DFT results

Task: estimate the RPA@r2SCAN result for V5Zn2Al (space group I4/mmm).
Answer: E_form -0.08 eV per atom

Task: estimate the RPA@r2SCAN result for Ba2ScBiO6 (space group Fm-3m).
Answer: E_form -2.70 eV per atom